Computed values

tetragonal V2CuAl (space group #123) by revTPSS → atomic volume 12.9 Å³ per atom
rhombohedral NaICl6 (space group #148) by r2SCAN0+SOC → computed bandgap 3.79 eV